DFT results

formula, symmetry, system, functional, remark, result, measured
orthorhombic Pb3ZrTi2O9, "Cmm2, #35", -, MACE-MPA-0 (machine-learned potential), -, shear modulus (Hill average) 33.12 GPa; Young's modulus (Hill average) 85.48 GPa; Poisson's ratio (Hill average) 0.290; longitudinal speed of sound in a polycrystal 3.968 km/s; transverse speed of sound in a polycrystal 2.157 km/s; elastic Debye temperature 291.7 K, -
cubic Hf3Ag, "Pm-3m, #221", -, PET-OMat-S (machine-learned potential), -, lowest optical phonon at the zone centre (negative if imaginary) 83.46 cm⁻¹, -
vacancy-ordered double perovskite cesium titanium(IV) chloride, -, pressurized to 2 GPa, r2SCAN meta-GGA, -, electron effective mass 2.53 m_e, -
tetragonal BaSrTa2O6, "P4/mmm, #123", -, DFT (PBEsol), -, formation energy -2.97 eV/atom, -
Sr3Hf2NbO9, P4/mmm, -, SevenNet-0 (machine-learned potential), -, volume 14.1 Å³/atom, -
tetragonal chromium monoboride, -, -, DFT-LDA, -, density of states within about 0.2 eV of the Fermi level 0.540 states/eV per atom, -
BiSbTe3, -, "sheet, +1% biaxial strain in its plane", MACE-MPA-0+D3(BJ) (machine-learned potential), without LO-TO splitting, highest zone-center phonon 179 cm-1, -
monoclinic MoReSe4, "Cm, #8", at the lattice parameters of MoReTe4, r²SCAN+D3(BJ), -, density of states within about 0.2 eV of the Fermi level 0.448 states/eV per atom, -
tetragonal GeBi2Te4, "I-4m2, #119", -, DFT (PBE), -, lattice constant a 6.230 Å; lattice constant c 12.26 Å; density 6.984 g/cm³; mean distance to the nearest neighbour 3.055 Å, "GeBi2Te4 (trigonal, R-3m): density = 7.512 g/cm³ (calculated from X-ray cell)"
monoclinic Cd4SiS6, "Cc, #9", sheared by +1.8% between the [010] and [100] axes, DFT (PBE), -, calculated band gap 1.52 eV, "unstrained Cd4SiS6 (monoclinic, Cc): band gap = 2.75 eV"
cubic NbMoCo4, "F-43m, #216", -, r2SCAN meta-GGA, -, density of states within about 0.2 eV of the Fermi level 1.722 states/eV per atom, -
hexagonal LuFe6Ge3Si3, "P-6m2, #187", magnetic moments reversed on every other (0001) plane, DFT (PBEsol), -, density of states within about 0.4 eV of the Fermi level 0.750 states/eV per atom; largest spin moment on one atom 1.363 μB; energy relative to the ferromagnetic start -19.33 meV per Fe atom, -
rhombohedral magnesium metasilicate (MgSiO3), "R32, #155", +2.4% uniaxial deformation along [1-100], GW (G0W0@PBEsol), -, calculated band gap 7.28 eV, "unstrained MgSiO3 (enstatite, Pbca): band gap = 8.8 eV (300 K, normal-incidence specular reflectance)"
tetragonal SrSnTi2O6, "P4/mmm, #123", -, MACE-MPA-0 (machine-learned potential), -, volume 12.3 Å³/atom, -
monoclinic HfTiMo2, "P2/m, #10", -, r2SCAN meta-GGA, -, calculated band gap 0.00 eV, -
osbornite (titanium(III) nitride), -, (001)-plane biaxial strain: +1.5%, DFT (PBE), -, "density of states within about 0.2 eV of the Fermi level 0.440 states/eV per atom; mean Fermi velocity 6.827 10⁵ m/s; energy relative to the unstrained cell 8.438 meV/atom; mean in-plane stress, positive in tension 9.107 GPa", -